Simulation summary

formula	space group	theory	remark	low-frequency dielectric constant	experiment
Al2GaScN4	Pm	PBEsol	-	10.6	-
ferroelectric lithium niobate	-	PBE	-	36.9	static permittivity 28 (single crystal, along polar axis)
LiGaS2 (lithium thiogallate)	P-3m1	PBEsol	-	21.6	-
ordered AlSb0.75As0.25	P-43m	PBEsol	doubtful	13.3	-